DFT results

We ran DFT-PBEsol on the band of the Si-O stretch of OH bonded to Si (mixed with the motion of the slab's own bonds; the higher in wavenumber of 2 such; 4 modes per cell) at the reacting site before the step O-H* + O-MoOCl3* → (O)2MoOCl2* + HCl (earlier: MoOCl4 binds at O-H and loses Cl as HCl) on amorphous SiO₂ surface model (OH coverage = 4.1 nm⁻²) (A_cell = 1.5 nm²) (remark: such values missed their lab check in r2SCAN+rVV10; one small patch, and a learned potential made the glass) and found that its intensity-weighted band centre (harmonic) is 1006 cm^-1.
We ran HSE06 at r²SCAN's lattice on C on O's site next to F on O's site in bixbyite In2O3 (Ia-3) (charge +1, C1 symmetry, local vibrational mode: the highest of 3, mainly a stretch of In-C) (remark: its lab check passed, but had no case like this) and found that its harmonic frequency is 760 cm^-1.
We ran DFT-PBEsol on the band of the rock of CH3 bonded to C (mixed with the C-C stretch of CH3 bonded to C; rock of CH3 bonded to N; the lower in wavenumber of 2 such; 3 modes per cell) at the reacting site after the step Hf(NEtMe)4 → Hf(NEtMe)3* + NEtMe* on bare Si(100), with buckled dimers (p(2×2)) (1.2 nm² cell) (remark: the product may have lower forms) and found that its intensity-weighted band centre (harmonic) is 1059 cm^-1.
When the band of the symmetric Hf-O stretch of O bonded to Hf and Zr (mixed with the Zr-O stretch of O bonded to Hf and Zr; antisymmetric Zr-O stretch of O bonded to Hf and three Zr; one mode per cell) at the reacting site after the step O-H* + O-HfCl3* → (O)2HfCl2* + HCl (earlier: HfCl4 binds at O-H and loses Cl as HCl) on hydroxylated monoclinic ZrO2(-111), with 4.5 bridging OH per nm² (1.3 nm² cell) is calculated with DFT-PBEsol (remark: such values missed their lab check in r2SCAN+rVV10; the product may have lower forms), the harmonic vibrational frequency is 601 cm^-1.